When [In(H2O)6]³⁺(aq) + C4H4O5²⁻(aq) ⇌ [In(C4H4O5)(H2O)3]⁺(aq) + 3 H2O (ligand, in any protonation state: L-malate) is calculated with ωB97M-V/C-PCM//B3LYP-D4 with no outer waters (remark: the same calculation in ωB97M-V/SMD missed its lab check), the log₁₀ K_bind (25 °C) is 31.2.

When the second intermediate in the aqueous cleavage of the Si-O bond of Si(OSiH3)2(NH2)-OSiH3 (a cluster model of silicon oxynitride) by H3PO4 (3 further explicit waters, etchant at 1 mol/L, associative path; at this point: adduct) is calculated with B3LYP-D4/C-PCM, the interatomic distance r(Si-O) for the bond to the departing group is 1.721 angstrom.

When the reaction Mo(NMe2)4 → Mo(NMe2)3* + NMe2* (Mo(NMe2)4 = tetrakis(dimethylamido)molybdenum) at a full inhibitor layer of bis(dimethylamino)dimethylsilane (bound by SiMe2(NMe2)2 → SiC6H17N2* + ½ H2; 2.0 per nm²) on clean Mo(110) (1.54 nm² surface unit cell, gas-phase pressure of 10 Pa) is calculated with transition-state theory on optB88-vdW//r2SCAN+rVV10 (remark: not checked against measurements; a product has no bond to the surface, and might desorb; an unconfirmed saddle; its electronic state is in doubt; the inhibitors move aside, over an unknown barrier; the product can fall back, so it assumes a further step that takes 1 s; with estimated vibrations), the log10(net TOF / s⁻¹) at 150 °C, without competing reactions is -22.1, the log10(net TOF / s⁻¹) at 250 °C, without competing reactions is -21.1 and the log10(net TOF / s⁻¹) at 350 °C, without competing reactions is -20.5.

When the gas-phase dissociative ionization e⁻ + ZnMe2(SMe2) → ZnMe2 + Me2S⁺ + 2 e⁻ is calculated with ωB97M-V//ωB97X-D3(BJ) (remark: not checked against measurements), the thermodynamic threshold energy at 0 K is 8.78 eV.

We ran rev-vdW-DF2 on the step in which adsorbed CH3CHO and adsorbed O react to give adsorbed CH3CO and adsorbed OH on W(110) (remark: this method missed its lab check) and found that its Ea relative to separately adsorbed reactants is 1.54 eV.

When one impact of a neutral 6.8 eV Xe atom on clean Pt(111) (incident axis tilted 45° from the surface normal, two top-layer Pt atoms 1.17 and 1.94 Å off axis, slab T = 0 K, depth from the top host atom (+ below, − above)) is calculated with r2SCAN molecular dynamics (remark: one trajectory, not a mean), the kinetic energy of the projectile at t = 1.3 fs is 6.87 eV, the kinetic energy of the projectile at t = 24 fs is 6.90 eV, the kinetic energy of the projectile at t = 44.4 fs is 6.89 eV, the kinetic energy of the projectile at t = 64.9 fs is 6.72 eV, the kinetic energy of the projectile at t = 85.9 fs is 6.15 eV and the kinetic energy of the projectile at t = 108.7 fs is 4.11 eV.

We ran ωB97M-V//PBE0-D3(BJ) on the gas-phase reaction YCp2Cl → YCp2 + Cl (remark: not checked against measurements) and found that its bond dissociation enthalpy at 298 K is 544.8 kJ mol⁻¹, its free energy change ΔG for the reaction at 298 K, 1 bar is 507 kJ mol⁻¹, its free energy change ΔG for the reaction at 500 K, 1 bar is 481 kJ mol⁻¹ and its free energy change ΔG for the reaction at 700 K, 1 bar is 454 kJ mol⁻¹.

When (Li, Si)-codoped w-GaN with Li on 8.33% and Si on 16.7% of cation sites (stress-free, Ga36Si8Li4N48 SQS supercell, one configuration) is calculated with r2SCAN meta-GGA (remark: not checked against measurements), the open-circuit LA velocity along c, vL^D is 8.43 km s⁻¹.

When H diffusing interstitially in diamond cubic elemental silicon (path: the lowest for long-range travel, charge -1) is calculated with HSE06 hybrid DFT, the migration energy barrier is 0.45 eV.

We ran ωB97M-V//ωB97X-D3(BJ) on gaseous MoMe(CO) (name: carbonyl(methyl)molybdenum) (remark: a ground state's spin is unsure) and found that its energy change of the anion on relaxation from the neutral geometry is -0.04 eV.

We ran r2SCAN meta-GGA on N-doped amorphous In-Ga-O (one N_O, In:Ga = 1:5) (O site, first coordination shell in the undefected structure: 2 Ga (1.83, 1.85 Å) + 1 In (2.13 Å)) (remark: a learned potential made the glass; not checked against measurements, and a related check on crystals missed; the RPA puts such levels lower in energy; one site in one model) and found that its transition level (1+/1-) below Ec is 1.14 eV.

When a Si atom (in C2H7O2Si; bonded to O and 2 C, and to O of the surface) of the adsorbed product of the step O-SiMe2(NMe2)* + H2O2 → O-SiMe2(OOH)* + HNMe2 (earlier: SiMe2(NMe2)2 binds at O-H and loses NMe2 as HNMe2) on α-cristobalite SiO2(101) with 4.9 Q³ silanols/nm² (surface coverage 0.61 nm⁻²) is calculated with PBEsol ΔSCF on r2SCAN+rVV10 geometries (remark: its lab check passed, but had no case like this; the product may have lower forms), the Si 2p3/2 BE (vs. E_vac of the adsorbate-free surface, one-point calibration to experiment) is 107.16 eV and the Si 2p3/2 chemical shift referenced to the substrate's own Si 2p3/2 line is -1.24 eV.

We ran RPBE-D3//r2SCAN+rVV10 on Ta(NtBu)(NEt2)3 adsorbed on amorphous Al2O3 with 7.2 F per nm² (molecular adsorption, coverage 0.45 nm⁻²) (remark: not checked against measurements; one small patch, and a learned potential made the glass; the surface is metastable, as it has a lower form; a bond of the surface opens) and found that its adsorption energy E_ads (negative = exothermic) is -1.90 eV.

When the asymmetric Σ27 35.4° (1 -4 1)/(-11 -4 5) GB in CsCl-type RuAl with Al on Ru sites (antisite coverage 7.06 atoms/nm², most stable arrangement identified) is calculated with r2SCAN + Landauer transport (remark: this method missed its lab check on pure metals' clean boundaries; includes any change in the boundary's own structure; a lower structure may exist; may depend on the cell's size; may not be converged), the impurity-induced excess boundary resistance (resistance × area) is 1.2 fΩ m².

When a surface Zn atom (bonded to 3 O, and to O of the adsorbate; 0.1 Å below the adsorbate-free surface's top heavy atom) beside the adsorbed product of the step MoO2Cl2 → MoO2Cl* + Cl* on bare wurtzite ZnO(10-10) (coverage 0.75 per nm²) is calculated with HSE06 ΔSCF on r2SCAN+rVV10 geometries (remark: its lab check passed, but had no case like this; the product may have lower forms), the Zn 2p3/2 chemical shift referenced to the substrate's own Zn 2p3/2 line is 0.20 eV.

We ran r2SCAN+rVV10 on single Cr atom on freestanding 1H-WSe2 monolayer with an Se divacancy formed by removing the top and bottom Se atoms of one column (remark: not checked against measurements; the top is a crossing of two electronic states; assumes that the spin changes freely) and found that its permeation barrier across the sheet, referenced to the landing site is 2.42 eV.

When F at an interstitial site neighboring F at an interstitial site in wurtzite gallium mononitride [No. 186] (charge -1, spin 1/2, about Cs symmetry, nucleus: Ga with 4 N at 1.96 to 1.97 Å, 1.96 Å from the atom with the most spin) is calculated with r2SCAN on HSE06 geometries, the ⁶⁹Ga quadrupole coupling constant is 20.0 MHz and the Voronoi spin population of the atom is -0.006 electrons.

When one Na atom on free-standing monolayer h-BN with a single B vacancy, at 6% biaxial tension (at the transition state for passing through) is calculated with r2SCAN+rVV10, the distance from the sheet's mid-plane is 0.00 angstrom, the q_Bader(Na) is 0.83 e, the m_Hirshfeld(Na) is 0.07 Bohr magnetons, the total spin magnetic moment is 2 Bohr magnetons, the nearest-neighbour Na–N distance is 2.00 angstrom and the E_def(sheet) is 0.30 eV.

When the appearance of F⁺ from gaseous GeOF2 under electron impact (co-products: GeOF + 2 e⁻) is calculated with PBE0-D3(BJ)//ωB97X-D3(BJ) (remark: not checked against measurements), the thermodynamic threshold energy at 0 K is 21.77 eV.

When the reaction N-H* + Ru(tmm)(CO)3 → N-Ru(CO)3(tmm·H)* (with one of the surface's NH2 pulled off it and onto the Ru in the product's settled form, so that the unit has no bond to the surface; Ru(tmm)(CO)3 = tricarbonyl(trimethylenemethane)ruthenium) on AlN(0001), with NH2 on three in four of the top Al atoms and NH3 on the rest (1.00 nm² cell, gas at 10 Pa) is calculated with transition-state theory on ωB97M-V//r2SCAN+rVV10 (remark: r2SCAN+rVV10 missed its lab check on sticking probabilities; a lower path may exist; other bonds change too; the polar slab has an unscreened field; with estimated vibrations), the lg(k/s⁻¹) for the reaction starting from the adsorbed state, 250 °C is -12.8.

When an ordered monolayer of the phosphonic acid C12H27O3P (R-PO(OH)2 → RPO3* + H2, R = dodecyl) on bare Co(0001) is calculated with r2SCAN+rVV10 on rev-vdW-DF2 geometries (remark: this kind of calculation missed its lab check), the surface coverage that minimizes the energy per molecule (out of 3.17, 3.81 and 4.76) is 4.76 molecules/nm².

We ran r2SCAN+rVV10 on one He atom in Nb2O5 (amorphous) (lowest-energy site in one cell, centered 2.95 Å from the nearest atom of the pristine glass, shortest contact He–O 2.95 Å) (remark: not checked against measurements; a learned potential made the glass) and found that its energy of solution from the gas phase (negative if energetically favourable) is -0.04 eV and its E_sol(with ZPE) − E_sol(without ZPE) is 0.02 eV.

When the reaction Al(C2H5)2(Cp)* → Al(C2H5)(Cp)* + C2H5* on Al-terminated θ-CuAl2(001) is calculated with rev-vdW-DF2, the transition-state Al–C bond length for the bond being broken is 2.58 angstrom, the ν_imag of the transition state (magnitude, slab frozen) is 48 cm-1, the net Bader charge of the adsorbate at the transition state is -1.60 e and the ZPE correction to the forward barrier is 0.00 eV.

When adsorbed C2H2 on Ir(211) is calculated with RPBE//rev-vdW-DF2 (remark: the same calculation in rev-vdW-DF2 missed its lab check on binding energies), the G_ads (harmonic), 10 Pa, 200 °C is -1.26 eV, the G_ads (harmonic), 10 Pa, 300 °C is -1.00 eV and the G_ads (harmonic), 10 Pa, 400 °C is -0.74 eV.